Calculated properties

At the GGA-PBEsol level, CaAuAg (space group Imma) (remark: without LO-TO splitting) shows an ω_max(Γ) of 205 cm-1.
According to HLE16, LaAuO3 (space group Ama2) has a reciprocal of the direction-averaged inverse hole effective mass of 2.187 m0.
At the r²SCAN level, Ti2NbAlC2 (space group P3m1) shows a bulk resistivity at room temperature of 35 μΩ cm.
At the vdW-DF level, SrTi2Ir3 (space group P4/mmm) (remark: doubtful: it includes the strain energy of another functional's geometry) shows a formation enthalpy of -0.7 eV/atom.
At the HSE level, InNbF6 (space group Fm-3m) shows a calculated band gap of 4.2 eV.
According to HSE, Hf4Ni4AlGaSb2 (space group I-4) has a density of 10.05 g cm⁻³, a mean distance to the closest neighbouring atom of 2.554 Å, a unit-cell edge length a of 5.973 Å, a c-axis lattice parameter of 11.94 Å, a mean interatomic distance between aluminum and its 4 nearest neighbouring atoms of 2.574 Å and a mean interatomic distance between gallium and its 4 nearest neighbouring atoms of 2.598 Å.
According to r²SCAN, orthorhombic platinum silicide (sheared by +6.75% between the [010] and [100] axes) has a density of states within about 0.2 eV of the Fermi energy of 0.236 states/eV per atom, a strain energy per atom of 11.38 meV per atom and a shear stress τ of 3.442 GPa.
According to r²SCAN, Mo3Ni (space group Cmmm) has an atomic volume of 14 Å^3/atom.
According to GFN1-xTB (tight binding), WSSe (space group P-6m2) (+2.4% shear strain between [1-100] and [0001]) (remark: doubtful: it relaxed to a cell whose proportions differ from the given one's by over 8%) has a strain energy per atom of 0.478 meV per atom and a shear stress τ of 0.348 GPa.
At the HSE level, ordered Hf0.5Ti0.5Si2 (space group C2/m) shows a formation enthalpy of -0.3 eV/atom.
At the r2SCAN+rVV10 level, ordered PbS0.5Te0.5 (space group R-3m) shows a calculated band gap of 0.7 eV.
According to BEEF-vdW, MgZn3S2Se2 (space group R3m) (+1% uniaxial strain along [0001]) has a calculated E_g^dir of 1.384 eV.